With r2SCAN meta-GGA, we obtain for Ba3CaSe4 in P4/mmm (-4.5% uniaxial strain along [110]) a lowest zone-center optical phonon frequency (negative if imaginary) of 31.46 cm⁻¹, an average high-frequency dielectric constant of 4.925 and a static refractive index n(0) averaged over directions of 2.219.
Calculations on Zr3Nb3SiAs2 in P-62m with r2SCAN meta-GGA yield an electronic DOS in a window of about ±0.2 eV centered on the Fermi energy of 1.203 states/eV per atom.
With SevenNet-l3i5 (machine-learned potential), we obtain for tetragonal PrOF in P4/nmm a lowest zone-center optical phonon frequency (negative if imaginary) of 82.09 cm⁻¹.
Calculations on orthorhombic SrPb4SeS4 in Imm2 with MACE-MPA-0 (machine-learned potential) yield an E_f of -0.9 eV per atom.
With MACE-MPA-0 (machine-learned potential), we obtain for hexagonal Fe6BSiGe in P-6 an E_f of -0.2 eV per atom.
With DFT (PBEsol), we obtain for orthorhombic K2CuBr in Cmcm a volume per atom of 34 A^3/atom.
Calculations on tetragonal YCu2Si2 in I4/mmm with HISS yield an electronic DOS in a window of about ±0.2 eV centered on the Fermi energy of 0.168 states/eV per atom.
With r²SCAN-L, we obtain for tetragonal Co2ZrGe2 in I4/mmm (+1.6% (110) biaxial strain, out-of-plane dimension fixed) an electronic DOS in a window of about ±0.2 eV centered on the Fermi energy of 0.636 states/eV per atom.